Calculated properties

HSE06 run on CoPt4Ni (P4/mmm, No. 123), (101) face, d_slab = 10.5 Å finished: D(E) averaged from about 0.2 eV below to about 0.2 eV above E_F = 0.338 states/eV per atom, spin polarization near the Fermi level = -5.46 %, maximum local spin moment = 2.461 Bohr magnetons
r2SCAN run on C54 TiGe2 (Fddd), (001) surface, 10.9 Å film finished: D(E) averaged from about 0.2 eV below to about 0.2 eV above E_F = 0.681 states/eV per atom
PBEsol run on WRh8 (I4/mmm, No. 139) finished: D(E) averaged from about 0.2 eV below to about 0.2 eV above E_F = 0.975 states/eV per atom, polycrystalline shear modulus in the Voigt-Reuss-Hill approximation = 171.7 GPa, VRH-averaged elastic modulus E = 432.6 GPa, C11 = 551.8 GPa, C12 = 125.0 GPa, C13 = 220.0 GPa
WC run on Ca2Pd6Sn (P-3m1, No. 164), (0001) face, d_slab = 17.9 Å finished: D(E) averaged from about 0.2 eV below to about 0.2 eV above E_F = 0.361 states/eV per atom
HSE06 run on Sn2HgS3 (I4/mmm, No. 139) finished: D(E) averaged from about 0.2 eV below to about 0.2 eV above E_F = 0.231 states/eV per atom
HSE06 run on Ti5Sb (Cmmm, No. 65), (010) face, d_slab = 6.5 Å finished: D(E) averaged from about 0.2 eV below to about 0.2 eV above E_F = 1.610 states/eV per atom
r2SCAN run on PdAg4Zn5 (P4/mmm, No. 123), (110) face, d_slab = 8.8 Å finished: D(E) averaged from about 0.2 eV below to about 0.2 eV above E_F = 0.319 states/eV per atom
BLYP run on Ba2LaO3, (001) film, about 12 Å thick (on the ordered crystal's own axes), with Ca for the outermost Ba finished: D(E) averaged from about 0.2 eV below to about 0.2 eV above E_F = 0.377 states/eV per atom